DFT results

HSE06 predicts that Fe on Ga's site next to P on N's site in wurtzite GaN in P63mc (charge -1, spin 2, about Cs symmetry, nucleus: Ga with 3 N at 1.95 Å and 1 P at 2.20 Å, 3.75 Å from the atom with the most spin) (remark: the isotropic part lacks core polarization) has a smallest-magnitude principal value of the ⁶⁹Ga hyperfine tensor of -7.13 MHz, a middle principal value of A(⁶⁹Ga) by magnitude of -7.71 MHz and a ⁶⁹Ga principal hyperfine coupling constant (largest in magnitude) of -7.93 MHz.